Calculated properties

With r2SCAN+rVV10 shifted to the HSE06 gap, we obtain for Rb4PdAs2S8 (P-1) a refractive index at 589 nm (at 39° from a) of 2.10, a refractive index at 589 nm (at 47° from c) of 2.12 and a refractive index at 589 nm (at 43° from c) of 2.35.
With r2SCAN shifted to the HSE06 gap with spin–orbit coupling, we obtain for Cs3Rb2NpS6 (C2/m) a refractive index at 589 nm (at 25° from a) of 2.21, a refractive index at 589 nm (along b) of 2.22 and a refractive index at 589 nm (at 44° from c) of 2.29.
Calculations on Ba2Sc2(B2O5)(BO3)2 (C2/c) with r2SCAN shifted to the HSE06 gap yield a refractive index at 589 nm (at 35° from c) of 1.76, a refractive index at 589 nm (along b) of 1.78 and a refractive index at 589 nm (at 24° from a) of 1.79.
With r2SCAN+rVV10 shifted to the HSE06 gap, we obtain for C13H18BrNO2 (P2_1) a refractive index at 589 nm (at 12° from a) of 1.65, a refractive index at 589 nm (along b) of 1.72 and a refractive index at 589 nm (at 19° from c) of 1.77.